Y2ScAlN4 (I-4), neutral Sc-on-Y antisite (site 1 of 2), 40-atom cell, from the pure elements by OFR2 (remark: doubtful: it includes the strain energy of another functional's geometry) → E_f -0.22 eV
monoclinic zirconium titanium tin sulfide (ZrTi2SnS8) (P2/m), neutral S vacancy (VS) (site 3 of 4), 24-atom supercell, referenced to the pure elements by LDA (remark: doubtful: it includes the strain energy of another functional's geometry) → E_f 1.77 eV
triclinic bismuth sulfide (Bi2S3) (P-1), neutral S vacancy (VS) (2-fold site), Bi-rich limit, 30-atom supercell by r²SCAN → E_f 0.96 eV
orthorhombic titanium iridium silicide (TiIrSi) (Pnma), neutral Ir-on-Si antisite (IrSi), 24-atom supercell, referenced to the pure elements by GGA-PBEsol → E_f 2.39 eV
FeGe3 (P-1), neutral Ge vacancy (site 3 of 3), 32-atom cell, Fe-rich by BEEF-vdW (remark: doubtful: it includes the strain energy of another functional's geometry) → E_f 1.25 eV
Sn5Ge2Si5 (P1), neutral Ge vacancy (next to 2 Si and 2 Sn), 24-atom cell, from the pure elements by GGA-PBEsol (remark: doubtful) → E_f 1.52 eV
monoclinic Pt3S2Se2Te2 (C2/m), neutral Pt interstitial (Pt_i), 27-atom supercell, referenced to the pure elements by r²SCAN+rVV10 → E_f 1.26 eV
trigonal Al3IrNiRhZr3 (P3), neutral Al-on-Zr antisite (AlZr), 27-atom supercell, referenced to the pure elements by r²SCAN+SOC (remark: doubtful: it includes the strain energy of another functional's geometry) → E_f 1.08 eV
monoclinic gallium selenide (Ga2Se3) (C2/m), neutral Se interstitial (Se_i), Ga-rich limit, 30-atom supercell by LDA (remark: doubtful: it includes the strain energy of another functional's geometry) → E_f 1.28 eV
trigonal hafnium tantalum selenide (Hf3TaSe8) (P-3m1), neutral Ta-on-Hf antisite (TaHf) (site 2 of 2), 36-atom supercell, referenced to the pure elements by HSE06+D3(BJ) (remark: doubtful: it includes the strain energy of another functional's geometry) → E_f 2.46 eV
hexagonal intermetallic Ca5Mg (P-6m2), neutral Ca vacancy (VCa) (site 2 of 3), Mg-rich limit, 24-atom supercell by r²SCAN+D3(BJ) → E_f 0.72 eV
monoclinic AsClSe (C2/m), neutral Se vacancy (VSe), 36-atom supercell, referenced to the pure elements by LDA (remark: doubtful: it includes the strain energy of another functional's geometry) → E_f 1.23 eV
tetragonal In2MgPo4 (I-4), neutral In vacancy (VIn) (site 2 of 2), 35-atom supercell, referenced to the pure elements by PET-MAD-S 1.6 (machine-learned potential) → E_f 2.18 eV
monoclinic Ge5Si7 (P2), neutral Ge interstitial (Ge_i), Ge-rich limit, 48-atom supercell by r²SCAN → E_f 4.51 eV
tetragonal lanthanum cobalt iridium germanide (LaCoIrGe2) (I-4m2), neutral Ge interstitial (Ge_i), 25-atom supercell, referenced to the pure elements by r²SCAN+rVV10 → E_f 3.20 eV
tetragonal As3PPd4Sr2 (P-4m2), neutral Pd-on-As antisite (PdAs) (4-fold site), 40-atom supercell, referenced to the pure elements by r²SCAN+SOC (remark: doubtful: it includes the strain energy of another functional's geometry) → E_f 1.01 eV